DFT results

We ran r2SCAN ΔSCF on r2SCAN+rVV10 geometries on a C atom (bonded to H, 2 C and Hf; one of 10 alike) of intact adsorbed HfCp2Cl2 on bare, unpassivated (100) TiN (adsorbate coverage of 0.86 per nm²) (remark: its lab check passed, but had no case like this; the hole is probably overscreened in this small cell; a charge-transfer final state, so the main line may lie higher) and found that its BE(C 1s) relative to the Fermi edge with single-line experimental calibration is 285.39 eV.
We ran ωB97M-V//ωB97X-D3(BJ) on the association complex formed by BCl(CH₃)₂ and Al(CH₃)₃ in the gas phase before they exchange ligands to yield B(CH₃)₃ and Al(CH₃)₂Cl (total electron spin 0) (remark: not checked against measurements) and found that its relative enthalpy ΔH at 298 K (isolated reactants taken as zero) is -30.1 kJ/mol.
When the O-site F dopant in amorphous InGaZnO (In/Ga/Zn = 1/1/4) is calculated with DD-PBE0 (remark: a learned potential made the glass; not checked against measurements; the sites that gave a value needn't be typical), the standard deviation over sites of the Fermi level, counted upwards from the conduction band minimum, at which the ion takes two electrons and parts into a neutral O vacancy and a distant ion (charge +1) is 0.20 eV.
When a gain peak (mostly the Si-H stretch of SiH bonded to two Si) in the infrared difference spectrum (after less before, reacting groups only, field normal to the surface, 20 cm-1 line width) of the step Cl* + H* → HCl(g) (with both atoms from the first of two neighbouring top atoms that aren't dimerised (SiH-Cl and SiH-H); each site atom also has an outer H) on otherwise hydrogen-saturated 2×1 silicon (001) surface (simulation cell of 2.4 nm²) is calculated with r2SCAN+rVV10 (remark: not checked against measurements; the product may have lower forms), the increase in infrared intensity per cell (equivalent single line of the same height) is 11 km/mol.
When a pair made of a Be-on-Al substitution and a Zr-on-Al substitution in aluminum nitride (ground-state structure at each charge state q) is calculated with hybrid DFT (HSE06) (remark: not checked against measurements), the defect relaxation volume for q = 0 is 3.4 Å^3, the slope of the defect formation energy versus biaxial strain in the (001) plane (tensile positive) for charge state 0 is -151 meV/%, the dE_f/dε for uniaxial stress ∥ [100] (ε > 0 in tension, q = 0, min. over orientations) is -55 meV/% and the dE_f/dε for uniaxial stress ∥ [100] (ε > 0 in tension, q = 0, max. over orientations) is -51 meV/%.
When S added to a threefold-coordinated C atom (bonded to three Si) near the interface of SiO₂ with the polar surfaces of 4H-SiC (0.9 Å deep in 4H-SiC, interface 2, C-face (000-1) 4H-SiC/SiO₂) is calculated with hybrid DFT (HSE06) (remark: one site in one model; its depth differs with its charge), the total spin magnetisation in charge state 0 is 1 μ_B, the shortest bond length of the S atom, to C, charge state 0 is 1.763 Å, the IAO atomic charge of S for the defect in charge state 0 is 0.08 e and the largest atomic Hirshfeld spin population, on S, charge state 0 is 0.63 μ_B.
We ran LAK on r2SCAN geometries on a Ga atom (bonded to 4 O; 3.65 Å from the defect) at an O vacancy with one H 2.1 Å away (charge -1; as H on metal; the missing O was bonded to 3 Ga; the metals nearest to the vacant site are Ga at 1.4 Å, Ga at 1.6 Å, Ga at 2.2 Å, Ga at 3.2 Å and Ga at 3.6 Å) in Ga₂O₃ with an amorphous structure (remark: such values missed their lab check; a learned potential made the glass; metals trap two of the electrons; the sign means little, as η is near 1) and found that its ⁷¹Ga quadrupolar coupling constant C_Q is 16.9 MHz.
When the recoil ejection of MoCl from the surface of monolayer of MoS₂ with S replaced by Cl at 2.9 per nm² (collective outward-normal kick to MoCl including bridging ligands, 4 Mo-S, 1 Mo-Cl and 2 Cl-Mo surface bonds, Mo 1.90 Å below the highest atom, 1.40 nm² cell, 0 K) is calculated with HSE06 on r2SCAN geometries (remark: not checked against measurements), the unrelaxed removal energy of neutral MoCl (all atoms fixed) is 8.74 eV.
We ran B3LYP-D4/C-PCM with no outer waters on [Fe(CH₂N₅)(OH)(H₂O)₄] in aqueous solution (octahedral, quintet, ligand bound by 1 ring N; ligand, in any protonation state: 5-aminotetrazolate) and found that its max. harmonic vib. freq. is 3836 cm⁻¹.
We ran r2SCAN + harmonic transition-state theory on an extra F atom in amorphous Ti47N33O20 (mean over cells, no tunneling) (remark: not checked against measurements; a site's energy may be too low, if the glass itself settled; a most stable site has a host atom moved to another place, and a lower one may have been missed; the glass itself settled at a site, which makes this unsure; the glass itself settled at a saddle, which makes this unsure; a cell of the glass isn't fully settled; the settled glass's own saddles weren't calculated, which makes the barrier unsure; for H in metallic glasses such barriers are mostly above the measured ones; a learned potential made the glass; may be off by several orders of magnitude) and found that its log₁₀[D(25 °C)/(m²/s)] is -52.2, its log₁₀[D(100 °C)/(m²/s)] is -43.1 and its log₁₀[D(400 °C)/(m²/s)] is -27.0.
We ran DD-PBE0 on HSE06 geometries on a pair made of a vanadium-on-Si substitution and a F interstitial in 4H-silicon carbide (4H polytype, charge +1, spin 1/2, on the quasi-cubic site of Si, about C1 symmetry, nucleus: C with 3 Si at 1.82 to 1.87 Å and 1 V at 1.99 Å, 1.99 Å from the atom with the most spin) and found that its ¹³C isotropic hyperfine parameter a_iso is -9.91 MHz, its dipolar part of the ¹³C hyperfine interaction, (A∥ − A_iso)/2 is 2.90 MHz and its net unpaired spin inside the atomic Voronoi polyhedron is 0.008 electrons.
When a Zn atom (bonded to 4 O; 3.55 Å from the defect) at an O vacancy holding one H (charge -1; as H on metal; the missing O was bonded to 1 In, 1 Ga and 1 Zn; nearest metals Ga at 1.8 Å, Zn at 2.1 Å, In at 2.6 Å, Zn at 3.0 Å and Ga at 3.2 Å) in a-In–Ga–Zn–O with cation ratio In:Ga:Zn = 1:2:1 is calculated with LAK on r2SCAN geometries (remark: such values missed their lab check; a learned potential made the glass; it may ionize in a larger cell; metals trap two of the electrons, and in HSE06 such forms are almost never as stable as charge +1; the sign means little, as η is near 1), the zinc-67 quadrupolar coupling C_Q is 19.7 MHz.
When an MFM capacitor at V = 0 (film: Pca21 Hf₀.₅Zr₀.₅O₂ (001), both electrodes: Mo (110)) (8 cation planes thick, ordered alloy, bcc Mo strained to fit the film, abrupt single-domain model, polarization counted from cubic fluorite, with Zr in place of all the outermost cations at its top interface, polarized toward the top interface, planes counted from the interface that the polarization points away from) is calculated with r2SCAN+rVV10 (remark: not checked against measurements), the DOS at the Fermi level in cation layer 1 is 0.078 per eV per cation, the DOS at the Fermi level in cation layer 2 is 0.0041 per eV per cation, the DOS at the Fermi level in cation layer 3 is 0.00021 per eV per cation, the DOS at the Fermi level in cation layer 4 is 1.8e-05 per eV per cation, the DOS at the Fermi level in cation layer 5 is 4e-05 per eV per cation and the DOS at the Fermi level in cation layer 6 is 0.00054 per eV per cation.
When the gas-phase ligand exchange Rh(Me-amd)(CO)2 + Si2H6 → RhH(CO)2 + CH3NC(CH3)N(CH3)SiH2SiH3 (Me-amd: N,N'-dimethylacetamidinate) is calculated with ωB97M-V//ωB97X-D3(BJ) (remark: not checked against measurements), the ΔH_rxn at 298 K is 68.1 kJ/mol, the Gibbs free energy of reaction at 100 °C and 1 bar is 56.2 kJ/mol, the Gibbs free energy of reaction at 200 °C and 1 bar is 52.9 kJ/mol, the Gibbs free energy of reaction at 300 °C and 1 bar is 49.4 kJ/mol and the Gibbs free energy of reaction at 400 °C and 1 bar is 46.0 kJ/mol.
We ran HISS on C on O's site with added H near the interface of amorphous Al2O3 on β-Ga2O3(-201) (at a depth of 0.8 Å inside the β-Ga₂O₃, measured from interface 1) (remark: one site in one model; not checked against measurements) and found that its E_bind of H (isolated-atom reference, positive = stable against loss of the atom), same charge 0 with and without the atom is 2.27 eV, its E_bind of H (isolated-atom reference, positive = stable against loss of the atom), same charge -1 with and without the atom is 3.66 eV and its binding energy (positive if bound) relative to a free H atom (Fermi level at the CBM of β-Ga2O3) is 3.66 eV.
When a surface O atom (bonded to 3 La, and to Ta of the adsorbate; 0.2 Å below the adsorbate-free surface's top heavy atom) beside the adsorbed product of the step O-H* + O-Ta(NMe2)4* → (O)2Ta(NMe2)3* + HNMe2 (earlier: Ta(NMe2)5 binds at O-H and loses NMe2 as HNMe2) on hydroxylated hexagonal La₂O₃(0001) surface at a coverage of 10.0 OH nm⁻² (adsorbate coverage of 0.83 per nm²) is calculated with r2SCAN ΔSCF on r2SCAN+rVV10 geometries (remark: its lab check passed, but had no case like this; one of several forms of this termination; the surface is metastable, as it has a lower form; the product may have lower forms; a little less sure, as it converged slowly), the O 1s BE (vs. E_vac of the adsorbate-free surface, one-point calibration to experiment) is 532.56 eV.
We ran HSE06 on r2SCAN geometries on an O atom (bonded to 1 Ga and 3 Zn; 3.89 Å from the defect) at interstitial H (charge +1; as a hydroxyl; nearest metals Zn at 2.2 Å, Ga at 2.3 Å, Zn at 2.4 Å, Zn at 2.6 Å and Ga at 2.6 Å) in non-crystalline Ga-Zn oxide of metal composition Ga:Zn = 1:1 (remark: such values missed their lab check; a learned potential made the glass) and found that its ¹⁷O quadrupolar coupling constant C_Q is 3.02 MHz.
When the reaction Ru(Me-amd)2(CO)2* → Ru(CH3NC(CH3)NCH2)(Me-amd)(CO)2* + H* on Ru(10-15) precovered with 11.8 H per nm² (1.69 nm² cell, Me-amd: N,N'-dimethylacetamidinate) is calculated with harmonic transition-state theory on RPBE//rev-vdW-DF2 (remark: an adsorbed state may be short-lived; may be too fast, as any rise to the separated fragments isn't counted), the log10 of the forward rate constant in s⁻¹ at 200 °C is 4.8, the log10 of the forward rate constant in s⁻¹ at 300 °C is 6.4 and the log10 of the forward rate constant in s⁻¹ at 400 °C is 7.5.
We ran r2SCAN on r2SCAN+rVV10 geometries on a surface Ti atom (bonded to 5 O, and to C of the adsorbate; 0.9 Å below the adsorbate-free surface's top heavy atom) beside the adsorbed product of the step ZnEt2 → ZnEt* + Et* on pristine (110) facet of rutile-type TiO₂ (adsorbate coverage of 0.87 per nm²) (remark: the product may have lower forms; less sure, as electrons probably drifted into a level that the hole pulls down) and found that its QTAIM charge of Ti in the presence of the core hole, including the hole's charge is 1.96 e.
We ran PBEsol on HSE06 geometries on P on Si's site next to Zr on Si's site in α-quartz SiO2 (P3221) (charge 0, spin 1/2, about C1 symmetry, nucleus: O with 1 Si at 1.63 Å, 1 P at 1.73 Å and 1 Zr at 2.76 Å, 1.73 Å from the atom with the most spin) (remark: this charge is never the stable one) and found that its isotropic ¹⁷O hyperfine constant A_iso is -142 MHz, its anisotropic part b of the ¹⁷O hyperfine interaction (A∥ = a_iso + 2b) is -26.5 MHz, its oxygen-17 quadrupole coupling constant (QCC) is -5.50 MHz and its net unpaired spin inside the atomic Voronoi polyhedron is 0.172 electrons.
When a B interstitial in gallium arsenide (q = -1, without phonon-carrier scattering) is calculated with r2SCAN + T-matrix and Boltzmann transport (remark: this method missed its lab check on dopants that give free carriers; the defect's scattering is probably a little low), the number density of defects degrading the 300 K lattice thermal conductivity by 10% is 3.2e+18 per cm³ and the number density of defects degrading the 300 K lattice thermal conductivity by 50% is 4.5e+19 per cm³.
When the removal of one surface atom as NH3(g) on β-Si₃N₄(0001) bearing 6.0 OH and 6.0 NH per nm², following the adsorption of 0.7 HF per nm² (cell area 1.50 nm²) is calculated with HSE06//r2SCAN+rVV10 (remark: not checked against measurements; an upper bound; the starting surface has a lower form), the E_removal (easiest site found, any ligands from the surface) is 4.59 eV.
We ran r2SCAN+rVV10//rev-vdW-DF2 on the reaction H2* + Br* → HBr* + H* on Si-terminated Mo5Si3(110) (remark: not checked against measurements) and found that its ΔE_rxn (species adsorbed separately) is 1.00 eV.
We ran rev-vdW-DF2 on the reaction HI* → H* + I* on Ir(111) precovered with 1.9 hfac per nm² (1.61 nm² cell, hfac: hexafluoroacetylacetonate) (remark: this method missed its lab check on clean surfaces' barriers; the saddle is mainly another motion than the bond's breaking) and found that its activation energy from the adsorbed reactant is 0.06 eV and its reverse Ea relative to isolated adsorbed products is 1.65 eV.
We ran rev-vdW-DF2 on Mo((CH3)3CN)2(N(CH3)2)2 adsorbed on Mo(321) precovered with 5.4 CO per nm² (A = 1.67 nm²) and found that its minimum Mo-Mo bond length between adsorbate and surface is 2.54 Å, its minimum adsorbate–surface N–Mo distance is 2.04 Å, its maximum C-C bond length within the adsorbate is 1.54 Å, its maximum Mo-N bond length within the adsorbate is 2.21 Å and its maximum C-N bond length within the adsorbate is 1.52 Å.
We ran hybrid DFT (HSE06) on Ca on Ga's site next to P on N's site in wurtzite GaN (P63mc) (charge 0, spin 1/2, about C3v symmetry) and found that its net spin magnetization summed over all Ca sites is 0.09 electrons, its net spin magnetization summed over all Ga sites is 0.02 electrons, its net spin magnetization summed over all N sites is 0.26 electrons and its net spin magnetization summed over all P sites is 0.63 electrons.
We ran hybrid DFT (HSE06) on the Au_Si–H complex near the Si(001)/SiO₂ interface (z = 3.6 Å into Si, with z = 0 at interface 1) (remark: one site in one model) and found that its total spin magnetisation in charge state 0 is 0.00 μ_B.
When a pair made of a Zr-on-In substitution and a native O interstitial in cubic indium(III) oxide (charge -1, C1 symmetry, local vibrational mode: the 3rd highest of 5, mostly of atoms other than the defect's O) is calculated with DFT (r2SCAN) (remark: may lie within the host's longitudinal optical band), the squared amplitude of the normalized mass-weighted eigenvector on one O atom at a distance of 2.46 Å from the defect O is 0.37, the squared amplitude of the normalized mass-weighted eigenvector on one O atom at a distance of 2.54 Å from the defect O is 0.15, the fraction of the mode's kinetic energy localized on the defect's O atom is 0.10, the kinetic energy distribution (KED) fraction for one oxygen atom in the vicinity of the defect is 0.09, the squared amplitude of the normalized mass-weighted eigenvector on one O atom at a distance of 2.58 Å from the defect O is 0.03 and the squared amplitude of the normalized mass-weighted eigenvector on one O atom at a distance of 2.66 Å from the defect O is 0.02.
We ran rev-vdW-DF2 on the reaction W((CH3)3CN)2(N(CH3)2)2* → W((CH3)3CN)(N(CH3)2)2* + (CH3)3CN* on Si-terminated tetragonal WSi2(112) and found that its transition-state imaginary-mode wavenumber with immobile slab atoms, sign dropped is 127 cm⁻¹, its total net Bader charge of the adsorbed species in the TS geometry is -1.21 e and its zero-point energy correction to the forward activation energy is -0.03 eV.
When Ba₅Zr₄O₁₃ (Ccce) is calculated with HSE06 on r2SCAN+rVV10 geometries (remark: its symmetry isn't settled), the theoretical electronic band gap is 4.72 eV.
We ran ωB97M-V/SMD//B3LYP-D4 on the wet-etch reaction in which aqueous HF₂⁻ breaks the Si-Si bond of silicon modeled as a SiF₃-SiH(SiH₃)₂ cluster (explicit solvation by 3 further H2O, 1 mol dm⁻³ etchant, by an associative mechanism) (remark: this method missed its lab check; the change with temperature is unreliable) and found that its ΔG‡(80 °C, largest rise from reactants or any earlier minimum) is 46.4 kJ/mol and its lg(k/s⁻¹) per bond from Eyring theory at 80 °C and c(etchant) = 1 mol/L is 6.0.
We ran DFT (r2SCAN) on an O atom (of a hydroxyl; neighbours Zn at 1.96 Å (which has 4 O), Zn at 2.02 Å (4 O), Zn at 2.27 Å (4 O); H at 0.990 Å; 0.99 Å from the defect) at interstitial H (charge +1; as a hydroxyl; nearest metals Zn at 2.3 Å, Zn at 2.5 Å, Ga at 2.6 Å, Zn at 2.8 Å and Ga at 2.9 Å) in amorphous Ga-Zn oxide (Ga:Zn = 1:2) (remark: not checked against measurements; a learned potential made the glass; includes a lasting rearrangement of the glass; without the cell's charged background, about 0.2 eV higher per unit of positive charge; with the core hole its sign may differ) and found that its O 1s binding energy shift without final-state effects, relative to the O average in the defect-free film is 0.47 eV and its initial-state O 1s core-level shift (CLS) from the same atom's binding energy in the pristine structure is 0.80 eV.